{"compound": "gas-phase dissociation WOCl4(thf)⁺ → WOCl3(thf) + Cl⁺", "system": "thf: tetrahydrofuran", "method": "ωB97M-V//ωB97X-D3(BJ)", "remark": "not checked against measurements", "reaction energy for dissociation at 0 K [eV]": 5.84}